With rev-vdW-DF2//r2SCAN+rVV10, we obtain for the reaction O-H* + Si2Cl6 → O-Si(SiCl3)Cl2* + HCl (first ligand exchange; SiCl3 = trichlorosilyl) on hydroxylated β-Ga$_2$O$_3$(010) with a terminal-OH coverage of 5.8 per nm² and a bridging-OH coverage of 5.8 per nm² (1.37 nm² slab cell) (remark: r2SCAN+rVV10 missed its lab check on barriers; a lower path may exist) an activation barrier from the adsorbed state of 0.11 eV, a transition-state energy relative to the separated reactants of -0.51 eV, a reverse barrier from the adsorbed products of 0.44 eV and a ΔE‡_overall, largest rise from any state to a subsequent one, desorption step included of 0.32 eV.
Calculations on the etch step (*O)SiF3 + HF(g) → *OH + SiF4(g) (HF breaking the last Si-O back bond; once the site has reacted with 2 HF) on (101) face of low cristobalite (SiO$_2$) bearing 4.9 F atoms per nm² (periodic slab with a lateral area of 1.63 nm²) with HSE06-D3(BJ)//r2SCAN+rVV10 (remark: not checked against measurements) yield an energy of adsorption before reaction (negative = favourable) of -0.32 eV, an overall reaction energy (isolated reactants to isolated products) of -0.02 eV, a ΔE$_r$ for the most favorable site identified (isolated reactants → isolated products) of -0.14 eV, an energy of the adsorbed products relative to the separated reactants of -0.40 eV and an energy required to desorb the volatile reaction product of 0.38 eV.